Relaxed structures from a DFT study of an O vacancy near the interface of Al2O3 on As-terminated In0.5Ga0.5As(001)

They can include metastable forms and reference structures, such as a clean host or a free molecule. Learned potentials proposed many of the starting structures, and made any amorphous part.

A periodic cell (Al58As56Ga24H4In24O80, charge +1, net moment 1 μB), relaxed in r2SCAN:
246
Lattice="11.849 0 0 0 11.7451 0 -0.5169 -0.4714 31.2563" pbc="T T T"
As 7.944 2.089 0.216
As 4.129 4.724 0.205
As 8.112 7.791 0.237
As 4.468 10.758 0.155
As 0.816 0.822 0.287
H 5.228 5.77 0.328
As 10.681 4.975 0.4
As 0.713 6.616 0.468
As 9.59 9.757 0.603
In 5.851 8.89 1.496
Ga 2.72 0.033 1.58
In 11.766 2.909 1.609
Ga 8.529 0.08 1.734
In 5.774 3.037 1.687
Ga 2.619 5.781 1.866
Ga 9.023 6.054 1.866
In 11.686 8.71 1.86
As 4.164 7.381 3.01
As 4.148 1.485 3.071
As 10.091 1.47 3.1
As 7.435 4.519 3.09
As 1.52 10.231 3.137
As 7.297 10.267 3.224
As 1.44 4.229 3.312
As 10.171 7.393 3.513
In 5.691 0.017 4.647
In 11.697 -0.03 4.577
Ga 8.719 2.926 4.588
In 5.748 5.913 4.573
Ga 2.848 8.772 4.63
Ga 2.888 2.877 4.718
In 11.747 5.758 4.793
Ga 8.706 8.873 4.783
As 1.465 1.391 6.104
As 7.351 1.466 6.074
As 4.235 4.394 6.111
As 1.505 7.311 6.132
As 7.317 7.338 6.131
As 4.159 10.243 6.127
As 10.055 4.321 6.153
As 10.135 10.307 6.157
Ga 2.791 -0.067 7.616
Ga 8.729 0.01 7.576
In 5.789 2.904 7.616
In 11.706 2.856 7.593
Ga 2.835 5.824 7.588
Ga 8.691 5.839 7.588
In 5.75 8.791 7.643
In 11.71 8.762 7.608
As 1.449 4.361 9.033
As 4.18 1.406 9.062
As 10.095 1.415 9.064
As 7.359 4.382 9.091
As 4.167 7.269 9.069
As 10.075 7.29 9.051
As 1.447 10.218 9.096
As 7.384 10.273 9.054
Ga 2.804 2.885 10.511
Ga 8.746 2.896 10.516
In 11.649 5.779 10.522
Ga 2.797 8.701 10.543
Ga 8.724 8.783 10.539
In -0.172 -0.061 10.553
In 5.787 -0.047 10.574
In 5.725 5.811 10.583
As 1.414 1.457 11.976
As 7.393 1.473 12.009
As 4.146 4.303 12.047
As 10.104 4.281 12.032
As 1.387 7.238 11.988
As 7.34 7.298 11.995
As 4.217 10.129 11.971
As 10.103 10.222 12.037
Ga 2.814 -0.095 13.288
Ga 8.679 5.771 13.401
Ga 8.776 0.032 13.476
Ga 2.688 5.731 13.471
In -0.17 8.703 13.511
In -0.15 2.849 13.593
In 5.809 2.892 13.554
In 5.775 8.702 13.584
As 4.154 1.292 14.785
As 1.458 10.3 14.805
As 4.033 7.166 14.916
As 9.991 7.184 14.88
As 7.434 10.317 14.89
As 7.337 4.466 15.048
As 10.146 1.386 15.131
As 1.405 4.302 15.131
Ga 8.802 8.825 16.322
Ga 2.869 8.895 16.268
In 5.631 -0.172 16.365
Ga 2.795 2.573 16.4
Ga 8.709 2.963 16.459
In 11.536 5.814 16.497
In -0.071 -0.195 16.601
In 5.527 5.758 16.569
As 0.779 8.007 17.494
As 6.605 7.994 17.521
H 8.43 0.349 17.718
As 7.324 1.388 17.749
As 2.134 0.629 17.781
As 4.566 3.549 17.755
As 10.67 9.502 17.929
As 4.692 9.627 17.871
As 9.991 4.503 18.241
H 1.12 7.733 18.945
Al 2.993 3.924 19.442
O 9.56 -0.286 19.749
O 1.386 4.625 19.765
O 6.859 5.863 19.833
Al -0.185 3.701 19.859
Al 6.899 7.804 19.922
O -0.028 1.91 19.977
Al 8.618 5.673 19.976
Al 1.558 1.017 20.09
Al 7.436 1.709 20.18
O 6.908 9.566 20.235
O 4.463 0.305 20.344
O 8.763 7.445 20.405
Al 10.371 1.002 20.5
O 9.106 2.29 20.525
Al 8.295 10.627 20.538
O 3.797 5.12 20.587
Al 5.582 10.775 20.631
O 2.725 2.474 20.685
O 6.065 2.753 20.719
Al 4.474 1.916 20.786
O 7.084 0.134 20.939
Al 5.454 5.702 20.886
Al 2.106 5.801 21.059
O 5.429 7.468 21.104
O 1.146 -0.168 21.292
O 2.611 7.476 21.44
O 11.118 3.822 21.585
O 8.714 4.913 21.606
O 0.364 6.355 21.616
Al 9.84 8.198 21.663
O -0.312 8.852 21.867
O 9.115 9.822 21.889
Al 9.311 3.277 22.014
Al 4.123 8.267 22.034
O 4.702 9.987 22.044
O 10.481 0.681 22.28
O 6.214 5.079 22.419
Al 1.065 7.804 22.431
Al 0.656 10.356 22.382
O 4.392 2.59 22.525
Al 6.153 3.281 22.474
O 1.952 4.712 22.517
Al 0.15 4.945 22.623
O 7.769 2.506 22.657
Al 2.681 3.138 22.706
Al 7.904 5.854 22.924
O 9.284 7.109 22.99
O 1.918 9.348 23.088
Al 9.729 10.804 23.219
Al 11.394 1.785 23.338
O 1.228 2.346 23.305
Al 4.763 10.908 23.614
O 10.081 2.94 23.67
O 4.086 7.67 23.745
O 5.86 0.678 23.754
O 11.405 10.687 23.828
O 8.444 -0.045 24.003
Al 7.446 1.41 24.003
O 1.226 7.232 24.131
O 3.506 0.436 24.175
O 7.086 7.023 24.213
O 6.087 3.079 24.335
O 11.409 5.119 24.307
Al 4.604 1.872 24.437
O 8.288 4.8 24.393
O 6.097 9.946 24.413
O 3.203 3.226 24.628
Al 8.806 7.663 24.621
Al 2.566 8.498 24.612
O 9.045 9.385 24.554
Al 5.398 7.127 24.778
Al 9.935 4.236 24.888
O 3.748 9.906 24.931
O -0.053 1.353 25.03
Al 7.69 10.386 24.968
Al 6.67 4.543 25.127
Al 1.517 2.339 25.198
O 5.122 5.419 25.286
Al 0.813 5.964 25.328
Al -0.132 -0.343 25.402
Al 2.997 -0.367 25.743
O 7.88 1.582 25.799
Al 3.605 4.542 25.807
O 2.485 5.831 25.951
O 9.561 6.899 25.957
O 1.33 10.663 25.986
Al 5.291 9.789 26.054
O 0.955 3.681 26.182
O 2.403 1.241 26.32
O 4.905 1.859 26.282
O 5.346 8.013 26.319
O 9.844 3.38 26.432
O 2.238 8.357 26.395
O 10.309 -0.045 26.479
Al 9.512 1.586 26.576
O 7.089 10.224 26.619
Al 6.53 2.22 26.753
O 6.806 3.982 26.771
O 0.287 6.618 26.905
O 4.347 10.993 27.041
Al 10.583 7.469 27.237
O 11.171 9.163 27.319
Al 1.155 9.473 27.392
O 3.482 3.762 27.453
Al 2.125 6.86 27.494
Al 3.477 1.934 27.555
Al 1.072 3.664 27.922
Al 5.223 7.479 28.014
Al 10.616 10.74 27.98
Al 9.675 3.631 28.266
O 3.834 6.422 28.26
O 8.397 8.37 28.329
Al 7.713 9.932 28.254
O 6.831 1.866 28.416
O 9.345 1.859 28.352
Al 6.748 4.719 28.371
O 6.594 6.458 28.434
O 0.437 11.105 28.425
O 1.766 2.151 28.613
O 11.326 4.046 28.663
O 1.659 5.25 28.689
O 9.062 11.038 28.723
O 8.453 4.807 28.783
O 10.312 6.681 28.826
O 1.751 8.32 28.754
O 4.707 8.994 28.769
Al 4.823 11.078 28.825
O 4.352 1.183 28.973
Al 3.611 4.788 28.977
Al 8.427 6.775 29.077
O 6.603 11.058 29.073
Al 7.999 0.722 29.208
O 5.398 3.964 29.213
Al 1.271 0.613 29.385
Al -0.134 5.664 29.367
Al 3.09 9.111 29.57
Al 5.63 2.221 29.709
H 9.523 9.46 30.436

A periodic cell (Al58As56Ga24H4In24O80, charge +2), relaxed in r2SCAN:
246
Lattice="11.849 0 0 0 11.7451 0 -0.5169 -0.4714 31.2563" pbc="T T T"
As 0.786 0.835 0.221
As 8.161 2.215 0.225
As 4.252 4.839 0.197
As 0.797 6.737 0.277
H 5.334 5.882 0.428
As 8.093 7.874 0.422
As 10.793 5.108 0.675
As 9.656 9.809 0.664
Ga 2.749 11.711 1.414
In 5.829 9.051 1.51
In 5.796 3.105 1.65
Ga 8.595 0.185 1.719
In 0.035 2.877 1.662
Ga 2.642 5.895 1.769
In 11.785 8.658 1.848
Ga 8.994 6.134 2.013
As 4.171 1.463 2.93
As 4.187 7.47 2.972
As 10.145 1.524 3.131
As 7.45 4.529 3.117
As 1.551 10.28 3.082
As 7.33 10.387 3.202
As 1.509 4.332 3.263
As 10.22 7.48 3.564
In 11.749 0.005 4.577
In 5.69 0.089 4.63
Ga 2.916 2.886 4.631
Ga 8.757 2.967 4.621
In 5.755 5.979 4.552
Ga 2.88 8.841 4.602
In -0.065 5.792 4.804
Ga 8.709 8.943 4.787
As 4.247 4.415 6.048
As 1.506 1.441 6.076
As 7.362 1.513 6.066
As 1.54 7.369 6.105
As 7.329 7.387 6.113
As 4.184 10.294 6.109
As 10.156 10.36 6.145
As 10.089 4.364 6.16
Ga 2.816 -0.024 7.603
Ga 8.74 0.051 7.571
In -0.115 2.882 7.59
In 5.796 2.956 7.602
Ga 2.852 5.851 7.553
Ga 8.706 5.883 7.581
In -0.124 8.795 7.595
In 5.758 8.83 7.637
As 4.198 1.444 9.046
As 1.469 4.398 9.015
As 4.178 7.291 9.044
As 10.091 7.325 9.037
As 7.397 10.306 9.039
As 10.109 1.448 9.052
As 7.37 4.422 9.074
As 1.461 10.257 9.073
In -0.169 -0.043 10.544
Ga 2.811 2.91 10.497
Ga 8.749 2.923 10.506
In 11.656 5.802 10.512
Ga 2.801 8.723 10.522
Ga 8.73 8.809 10.53
In 5.795 -0.02 10.565
In 5.728 5.837 10.574
As 1.413 1.482 11.957
As 7.398 1.495 12
As 4.152 4.319 12.03
As 10.105 4.304 12.02
As 1.391 7.263 11.972
As 7.346 7.32 11.979
As 4.22 10.149 11.951
As 10.105 10.242 12.027
Ga 2.805 -0.081 13.268
Ga 2.687 5.741 13.45
Ga 8.672 5.785 13.394
Ga 8.771 0.041 13.472
In 5.801 2.901 13.547
In -0.178 8.713 13.503
In -0.163 2.856 13.583
In 5.774 8.715 13.569
As 4.141 1.298 14.771
As 1.454 10.309 14.788
As 4.035 7.169 14.889
As 9.982 7.197 14.876
As 7.425 10.325 14.886
As 7.325 4.473 15.04
As 10.136 1.389 15.127
As 1.396 4.314 15.109
Ga 2.867 8.89 16.236
Ga 8.793 8.834 16.326
In 5.597 -0.185 16.356
Ga 2.787 2.594 16.379
Ga 8.682 2.954 16.452
In 11.525 5.813 16.483
In -0.073 -0.196 16.593
In 5.515 5.768 16.563
As 0.779 8.001 17.473
As 6.589 8.002 17.53
H 8.39 0.338 17.705
As 7.281 1.375 17.736
As 4.551 3.554 17.745
As 2.131 0.647 17.777
As 10.675 9.498 17.932
As 4.655 9.613 17.855
As 9.97 4.481 18.213
H 1.136 7.726 18.922
Al 2.968 3.865 19.442
O 9.481 11.42 19.719
Al -0.214 3.642 19.827
O 1.36 4.561 19.761
O 6.803 5.858 19.835
Al 8.572 5.657 19.924
Al 6.84 7.783 19.94
O -0.074 1.842 19.969
Al 1.519 0.957 20.09
Al 7.358 1.662 20.17
O 6.83 9.53 20.315
O 4.407 0.217 20.374
O 8.726 7.415 20.401
Al 10.303 0.958 20.467
O 9.039 2.244 20.48
Al 8.241 10.585 20.541
O 3.755 5.065 20.607
O 2.672 2.412 20.746
O 5.967 2.689 20.716
Al 4.405 1.819 20.836
Al 5.543 10.743 20.777
Al 5.405 5.67 20.894
O 7.044 0.101 20.985
Al 2.076 5.734 21.068
O 5.371 7.433 21.153
O 1.174 -0.219 21.324
O 11.066 3.776 21.543
O 8.673 4.879 21.548
O 2.591 7.41 21.517
O 0.337 6.311 21.587
Al 9.858 8.155 21.625
O 9.126 9.772 21.847
Al 9.242 3.237 21.944
O -0.289 8.812 21.889
Al 4.082 8.246 22.097
O 10.436 0.634 22.246
O 4.633 9.967 22.178
O 6.176 5.017 22.405
Al 0.68 10.304 22.408
Al 6.081 3.231 22.464
O 1.871 4.6 22.503
Al 1.034 7.72 22.466
O 4.345 2.467 22.585
O 7.693 2.46 22.614
Al 0.082 4.905 22.582
Al 2.617 3.036 22.726
Al 7.905 5.838 22.857
O 9.367 7.053 22.965
O 1.896 9.279 23.213
Al 9.697 10.755 23.192
Al 11.283 1.722 23.36
O 1.136 2.266 23.453
O 9.984 2.897 23.585
O 4.056 7.722 23.849
O 11.399 10.701 23.797
Al 4.721 10.809 23.827
O 8.397 -0.071 23.931
O 5.839 0.543 23.896
Al 7.399 1.383 23.993
O 7.116 7.036 24.024
O 1.208 7.047 24.127
O 3.447 0.372 24.288
O 6.073 2.984 24.349
O 8.269 4.796 24.342
O 11.367 5.033 24.275
O 6.051 9.705 24.445
Al 4.575 1.786 24.503
Al 8.798 7.671 24.543
O 8.99 9.397 24.491
O 3.183 3.266 24.639
Al 5.48 7.098 24.691
Al 2.474 8.325 24.657
Al 9.884 4.181 24.787
Al 7.598 10.379 24.894
Al 6.679 4.478 25.084
O 11.399 1.369 25.156
Al 1.485 2.533 25.24
O 5.167 5.385 25.168
Al 0.836 5.741 25.362
O 3.836 10.015 25.403
Al -0.209 11.35 25.393
O 7.942 1.544 25.762
Al 3.678 4.576 25.815
Al 2.876 -0.242 25.944
O 2.587 5.923 25.984
O 9.448 7.046 26
O 1.246 10.726 26.052
O 0.982 3.925 26.21
Al 5.345 9.535 26.224
O 2.277 1.441 26.291
Al 9.7 1.428 26.277
O 4.965 1.708 26.347
O 9.915 3.301 26.294
O 5.668 7.779 26.287
O 1.996 8.354 26.344
O 10.196 -0.34 26.413
O 6.983 10.387 26.576
Al 6.602 2.195 26.746
O 6.923 3.961 26.713
O 0.206 6.479 26.901
Al 10.58 7.388 27.243
O 3.751 3.803 27.443
Al 1.921 6.874 27.472
O 11.151 9.071 27.522
Al 1.117 9.517 27.45
Al 3.49 1.872 27.632
O 3.464 -0.137 27.716
Al 9.932 3.328 28.043
Al 1.199 3.954 28.032
Al 5.85 7.574 28.037
Al 10.538 10.701 28.012
O 9.616 1.608 28.147
O 4.858 9.285 28.086
Al 7.401 10.23 28.268
Al 7.139 4.504 28.383
O 7.016 6.238 28.363
O 0.372 11.165 28.435
O 7.053 2.165 28.454
O 1.734 2.311 28.607
O 2.127 5.394 28.574
O 7.333 8.568 28.635
O 11.368 4.14 28.667
O 1.917 8.354 28.677
O 4.343 6.844 28.795
O 9.872 6.849 28.845
O 8.95 10.956 28.755
O 8.841 4.375 28.901
Al 4.68 -0.29 29.049
O 6.479 -0.267 29.016
Al 3.917 4.977 28.961
Al 8.125 0.859 29.191
O 4.442 1.538 29.212
Al 3.587 8.524 29.197
Al 1.05 0.832 29.292
O 5.646 4.164 29.282
Al 8.179 7.196 29.312
Al 10.365 5.293 29.652
Al 5.808 2.456 29.799
H 9.521 9.438 30.461
As 3.884 10.101 31.051

A periodic cell (Al58As56Ga24H4In24O80, charge +1, net moment 1 μB), relaxed in r2SCAN:
246
Lattice="11.849 0 0 0 11.7451 0 -0.5169 -0.4714 31.2563" pbc="T T T"
As 7.979 2.176 0.21
As 4.208 4.819 0.205
As 8.054 7.875 0.209
As 0.734 0.837 0.317
H 5.307 5.866 0.33
As 1.254 7.19 0.252
As 10.244 4.711 0.398
As 9.581 9.803 0.595
In 5.792 8.982 1.396
Ga 2.732 0.075 1.499
In 11.717 2.929 1.624
In 5.781 3.128 1.636
Ga 8.537 0.159 1.707
Ga 2.736 5.94 1.826
Ga 8.859 6.1 1.835
In 11.704 8.772 1.852
As 4.156 1.528 2.976
As 4.211 7.504 3.033
As 10.065 1.516 3.136
As 7.378 4.564 3.136
As 1.514 10.328 3.121
As 7.241 10.349 3.143
As 1.421 4.384 3.179
As 10.155 7.396 3.42
In 11.692 0.034 4.588
In 5.663 0.081 4.613
Ga 2.838 2.946 4.593
Ga 8.696 2.983 4.603
In 5.727 5.985 4.601
Ga 2.834 8.866 4.615
Ga 8.678 8.904 4.684
In 11.73 5.812 4.766
As 1.463 1.48 6.062
As 7.322 1.512 6.059
As 4.179 4.43 6.051
As 10.052 4.377 6.142
As 1.488 7.374 6.093
As 7.324 7.404 6.111
As 4.153 10.313 6.115
As 10.099 10.329 6.094
Ga 8.707 0.037 7.542
Ga 2.781 0.008 7.588
In 11.696 2.908 7.582
In 5.748 2.96 7.583
Ga 2.805 5.865 7.553
Ga 8.686 5.895 7.575
In 5.741 8.847 7.624
In 11.68 8.809 7.576
As 10.083 1.442 9.027
As 4.166 1.457 9.047
As 1.436 4.409 9.02
As 4.155 7.303 9.028
As 10.069 7.335 9.039
As 7.375 10.315 9.04
As 7.338 4.426 9.054
As 1.429 10.271 9.05
In 11.662 -0.028 10.535
Ga 2.789 2.926 10.501
Ga 8.725 2.925 10.481
In 11.635 5.817 10.515
Ga 2.78 8.74 10.502
Ga 8.711 8.818 10.53
In 5.774 -0.005 10.559
In 5.708 5.849 10.562
As 4.204 10.158 11.938
As 1.402 1.489 11.958
As 7.385 1.506 11.991
As 4.141 4.332 12.031
As 10.087 4.303 12.003
As 1.383 7.274 11.963
As 7.33 7.324 11.978
As 10.094 10.252 12.022
Ga 2.805 -0.07 13.268
Ga 8.665 5.785 13.388
Ga 8.764 0.056 13.464
In 5.799 2.916 13.549
Ga 2.679 5.757 13.452
In -0.181 8.724 13.497
In -0.17 2.874 13.579
In 5.76 8.731 13.564
As 4.151 1.303 14.773
As 1.451 10.319 14.781
As 4.028 7.186 14.891
As 9.985 7.194 14.863
As 7.421 10.339 14.875
As 7.332 4.479 15.046
As 10.132 1.405 15.119
As 1.397 4.322 15.109
Ga 2.869 8.915 16.243
Ga 8.789 8.835 16.302
In 5.624 -0.157 16.373
Ga 2.791 2.589 16.388
Ga 8.699 2.97 16.472
In 11.53 5.824 16.491
In -0.08 -0.183 16.582
In 5.513 5.776 16.557
As 0.775 8.024 17.467
As 6.606 8 17.517
H 8.435 0.349 17.733
As 4.563 3.569 17.731
As 2.127 0.631 17.759
As 7.325 1.387 17.773
As 10.659 9.513 17.902
As 4.683 9.624 17.854
As 10.007 4.493 18.242
H 1.117 7.757 18.92
Al 3.007 3.884 19.458
O 1.401 4.593 19.778
O 6.87 5.849 19.827
O 9.584 11.432 19.784
Al -0.171 3.675 19.87
Al 6.907 7.79 19.926
O -0.022 1.885 19.986
Al 8.628 5.658 19.978
Al 1.559 0.988 20.082
Al 7.438 1.691 20.218
O 6.923 9.551 20.256
O 4.488 0.253 20.353
O 8.775 7.426 20.425
Al 10.384 0.982 20.538
O 9.116 2.271 20.534
O 3.81 5.081 20.604
Al 8.321 10.601 20.573
O 2.733 2.416 20.655
O 6.035 2.711 20.737
Al 5.62 10.758 20.705
Al 4.456 1.852 20.834
Al 5.466 5.677 20.885
O 7.114 0.112 20.982
Al 2.122 5.757 21.08
O 5.436 7.446 21.095
O 1.16 -0.2 21.29
O 2.625 7.441 21.448
O 11.123 3.806 21.59
O 8.726 4.9 21.606
O 0.385 6.329 21.626
Al 9.866 8.164 21.685
O -0.29 8.828 21.896
O 9.135 9.781 21.919
Al 9.319 3.263 22.021
Al 4.133 8.242 22.034
O 4.726 9.955 22.086
O 10.49 0.671 22.317
O 6.227 5.051 22.415
Al 0.682 10.334 22.402
Al 6.14 3.254 22.483
O 1.943 4.644 22.531
Al 1.087 7.774 22.452
O 4.364 2.538 22.556
O 7.766 2.485 22.645
Al 0.148 4.927 22.633
Al 2.667 3.089 22.825
Al 7.924 5.847 22.924
O 9.337 7.079 23.02
O 1.937 9.318 23.115
Al 9.733 10.73 23.277
Al 11.363 1.752 23.418
O 1.212 2.273 23.429
O 5.872 0.629 23.741
O 10.075 2.94 23.683
O 4.104 7.649 23.734
Al 4.781 10.841 23.684
O 11.434 10.692 23.853
O 8.441 -0.094 24.001
Al 7.463 1.366 23.98
O 1.262 7.178 24.139
O 3.517 0.38 24.232
O 7.122 7.023 24.184
O 6.082 3.037 24.336
O 11.433 5.095 24.316
O 8.294 4.785 24.383
Al 4.622 1.803 24.452
O 6.103 9.892 24.485
Al 2.606 8.438 24.629
O 9.048 9.36 24.606
O 3.21 3.183 24.673
Al 5.435 7.124 24.748
Al 8.838 7.629 24.657
Al 9.943 4.255 24.894
O 3.756 9.867 24.995
Al 7.689 10.378 25.036
Al 6.681 4.513 25.102
O -0.171 1.365 25.172
O 5.156 5.406 25.22
Al 1.477 2.342 25.318
Al 0.857 5.909 25.356
Al -0.153 -0.383 25.457
O 7.957 1.597 25.752
Al 3.672 4.53 25.794
Al 2.985 11.334 25.801
O 2.545 5.804 25.954
O 9.576 6.835 25.997
O 1.311 10.634 26.05
Al 5.298 9.755 26.182
O 4.974 1.707 26.277
O 0.95 3.723 26.258
O 5.366 7.962 26.287
O 2.398 1.22 26.379
O 9.9 3.372 26.418
O 2.251 8.287 26.401
O 10.235 -0.181 26.454
Al 9.621 1.539 26.491
Al 6.59 2.184 26.709
O 6.807 3.955 26.736
O 7.04 10.386 26.667
O 0.309 6.553 26.917
O 4.188 10.882 27.184
Al 10.618 7.367 27.299
Al 1.134 9.342 27.333
O 3.699 3.721 27.399
O 11.169 9.09 27.356
Al 3.559 1.917 27.536
Al 2.159 6.78 27.547
Al 1.028 3.821 28.019
Al 5.384 7.52 28.009
Al 10.515 10.647 27.989
Al 9.712 3.571 28.211
O 9.467 1.79 28.294
O 3.954 6.539 28.322
O 8.371 8.434 28.282
O 6.927 1.948 28.391
Al 6.816 4.628 28.363
O 6.675 6.378 28.389
Al 7.431 9.892 28.363
O 0.307 11.194 28.463
O 1.653 2.244 28.636
O 1.941 5.202 28.63
O 5.616 9.172 28.56
O 1.649 8.304 28.722
O 11.284 4.136 28.8
O 8.499 4.691 28.786
O 8.988 10.979 28.759
Al 3.718 4.818 28.907
O 10.172 6.701 28.931
Al 4.896 10.957 28.879
O 4.353 1.168 28.985
Al 8.336 6.873 29.028
Al 8.064 0.734 29.161
O 5.451 3.953 29.25
O 6.619 11.297 29.216
Al 0.891 0.846 29.356
Al 5.673 2.185 29.654
Al 11.015 5.512 29.961
Al 2.057 8.393 30.389
H 9.484 9.497 30.418
As 3.667 10.066 31.072

A periodic cell (Al58As56Ga24H4In24O80, charge +1, net moment 1 μB), relaxed in r2SCAN:
246
Lattice="11.849 0 0 0 11.7451 0 -0.5169 -0.4714 31.2563" pbc="T T T"
As 7.944 2.086 0.231
As 4.112 4.724 0.202
As 8.081 7.817 0.177
As 0.601 0.893 0.322
As 10.599 4.984 0.381
H 5.215 5.757 0.356
As 0.659 6.598 0.448
As 9.551 9.772 0.592
In 5.629 8.876 1.187
Ga 2.592 0.138 1.524
Ga 8.44 0.065 1.734
In 5.726 3.03 1.665
In 11.607 2.965 1.685
Ga 2.564 5.787 1.841
Ga 8.949 6.072 1.836
In 11.637 8.701 1.835
As 4.069 1.502 3.04
As 4.089 7.419 2.951
As 9.984 1.454 3.133
As 7.37 4.527 3.072
As 7.111 10.201 3.071
As 1.465 10.258 3.08
As 1.38 4.248 3.306
As 10.099 7.403 3.485
In 5.673 5.944 4.523
In 5.619 -0.012 4.578
In 11.639 -0.032 4.561
Ga 8.63 2.934 4.595
Ga 2.786 8.79 4.59
Ga 2.819 2.884 4.706
Ga 8.582 8.887 4.691
In 11.677 5.775 4.78
As 7.257 1.45 6.04
As 1.403 1.392 6.089
As 9.992 4.327 6.139
As 4.173 4.414 6.077
As 1.438 7.334 6.104
As 7.249 7.345 6.094
As 4.095 10.249 6.101
As 10.035 10.298 6.094
Ga 8.661 0.01 7.539
Ga 2.733 -0.063 7.597
In 5.718 2.91 7.584
In 11.645 2.861 7.577
Ga 2.773 5.839 7.559
Ga 8.629 5.85 7.563
In 5.689 8.796 7.615
In 11.625 8.775 7.569
As 4.124 1.41 9.044
As 10.035 1.408 9.036
As 1.398 4.366 9.011
As 4.113 7.272 9.048
As 10.018 7.293 9.032
As 7.33 10.272 9.031
As 7.301 4.379 9.061
As 1.381 10.216 9.066
In 11.627 -0.057 10.533
Ga 2.755 2.89 10.495
Ga 8.696 2.895 10.491
In 11.603 5.786 10.503
Ga 2.741 8.704 10.519
Ga 8.673 8.785 10.522
In 5.74 -0.041 10.552
In 5.677 5.812 10.56
As 4.171 10.13 11.948
As 1.372 1.456 11.96
As 7.352 1.471 11.994
As 4.107 4.301 12.034
As 10.063 4.277 12.01
As 1.346 7.237 11.976
As 7.297 7.293 11.979
As 10.062 10.22 12.022
Ga 2.78 -0.093 13.276
Ga 8.645 5.766 13.385
Ga 8.741 0.03 13.462
In 5.776 2.892 13.543
Ga 2.656 5.731 13.461
In -0.205 8.706 13.502
In -0.184 2.853 13.578
In 5.735 8.705 13.564
As 4.13 1.286 14.78
As 1.433 10.297 14.798
As 4.007 7.162 14.908
As 9.962 7.175 14.868
As 7.401 10.312 14.877
As 7.316 4.457 15.042
As 10.123 1.379 15.118
As 1.38 4.295 15.122
Ga 8.774 8.818 16.307
Ga 2.851 8.893 16.263
In 5.61 -0.178 16.367
Ga 2.78 2.57 16.399
Ga 8.693 2.95 16.453
In 11.515 5.809 16.487
In -0.09 -0.197 16.599
In 5.513 5.758 16.56
As 0.754 8.005 17.482
As 6.591 7.988 17.527
H 8.431 0.33 17.712
As 4.566 3.543 17.745
As 2.122 0.624 17.781
As 7.325 1.37 17.757
As 10.642 9.498 17.914
As 4.676 9.618 17.875
As 10.003 4.486 18.251
H 1.088 7.724 18.933
Al 3.018 3.921 19.451
O 9.588 -0.287 19.765
O 1.414 4.622 19.783
O 6.886 5.86 19.845
Al -0.16 3.7 19.873
Al 6.924 7.799 19.927
O 0.002 1.909 20.004
Al 8.644 5.666 19.988
Al 1.586 1.015 20.101
Al 7.471 1.698 20.187
O 6.935 9.564 20.241
O 4.497 0.299 20.354
O 8.791 7.44 20.413
Al 10.404 0.995 20.52
O 9.139 2.281 20.548
O 3.829 5.114 20.598
Al 8.327 10.619 20.553
O 2.759 2.47 20.696
O 6.103 2.745 20.732
Al 5.618 10.774 20.655
Al 4.509 1.911 20.794
Al 5.486 5.697 20.902
O 7.119 0.128 20.962
Al 2.14 5.796 21.075
O 5.461 7.464 21.12
O 1.184 -0.169 21.309
O 2.645 7.472 21.455
O 11.148 3.825 21.601
O 8.743 4.906 21.621
O 0.399 6.35 21.637
Al 9.873 8.191 21.669
O -0.276 8.851 21.873
O 9.147 9.812 21.905
Al 9.347 3.274 22.033
Al 4.156 8.265 22.047
O 4.739 9.985 22.065
O 10.525 0.659 22.3
O 6.246 5.071 22.437
Al 1.098 7.804 22.439
Al 0.69 10.353 22.396
O 4.428 2.58 22.538
Al 6.189 3.271 22.488
O 1.993 4.709 22.535
Al 0.189 4.938 22.645
O 7.808 2.504 22.68
Al 2.718 3.133 22.712
Al 7.94 5.845 22.943
O 9.321 7.104 22.999
O 1.96 9.35 23.098
Al 9.767 10.788 23.24
O 1.267 2.347 23.314
Al 11.44 1.769 23.351
Al 4.797 10.902 23.638
O 10.127 2.926 23.688
O 5.897 0.668 23.768
O 4.123 7.669 23.76
O 11.443 10.658 23.855
O 8.482 -0.055 24.019
Al 7.486 1.4 24.019
O 1.251 7.246 24.144
O 3.539 0.428 24.21
O 7.127 7.018 24.225
O -0.403 5.115 24.329
O 6.121 3.065 24.352
O 8.327 4.791 24.417
O 6.126 9.942 24.444
Al 4.643 1.86 24.453
O 3.246 3.207 24.649
Al 8.85 7.658 24.63
Al 2.606 8.495 24.619
O 9.077 9.383 24.575
Al 5.439 7.119 24.787
Al 9.978 4.219 24.91
O 0.012 1.315 25.028
O 3.787 9.906 24.958
Al 7.72 10.381 24.987
Al 6.706 4.525 25.148
Al 1.564 2.317 25.214
O 5.159 5.41 25.301
Al 0.826 5.998 25.346
Al -0.076 -0.371 25.427
Al 3.031 -0.379 25.782
O 7.933 1.561 25.819
Al 3.636 4.532 25.818
O 2.5 5.808 25.953
O 9.635 6.913 25.954
O 1.376 10.64 26.046
Al 5.317 9.779 26.088
O 0.987 3.645 26.198
O 4.952 1.808 26.298
O 5.396 8.007 26.327
O 2.439 1.225 26.362
O 2.294 8.331 26.396
O 10.405 -0.041 26.542
O 9.893 3.361 26.455
Al 9.561 1.571 26.612
O 7.119 10.235 26.643
Al 6.575 2.184 26.772
O 6.837 3.947 26.785
O 0.321 6.637 26.941
O 4.314 10.906 27.141
Al 10.598 7.506 27.271
O 11.266 9.176 27.408
Al 1.253 9.423 27.441
O 3.517 3.741 27.466
Al 2.189 6.842 27.497
Al 3.533 1.911 27.575
Al 1.133 3.678 27.926
Al 5.31 7.452 28.011
Al 10.736 10.763 28.054
O 3.914 6.394 28.229
Al 9.738 3.62 28.295
O 8.501 8.346 28.267
Al 7.803 9.914 28.255
O 6.881 1.826 28.432
O 9.407 1.848 28.388
Al 6.804 4.687 28.383
O 6.673 6.429 28.407
O 0.579 11.13 28.517
O 1.79 2.174 28.664
O -0.461 4.053 28.677
O 1.719 5.267 28.681
O 9.143 11.027 28.743
O 8.507 4.786 28.782
O 10.351 6.672 28.836
O 1.903 8.301 28.772
O 4.819 8.931 28.842
Al 4.901 10.977 28.903
O 4.389 1.147 28.973
Al 3.679 4.776 28.992
Al 8.479 6.761 29.073
O 6.686 11.011 29.109
Al 8.054 0.698 29.245
O 5.446 3.939 29.225
Al -0.067 5.69 29.33
Al 1.096 0.782 29.488
Al 5.662 2.182 29.715
Al 3.312 8.574 29.843
H 9.51 9.494 30.437
As 3.757 10.514 31.185
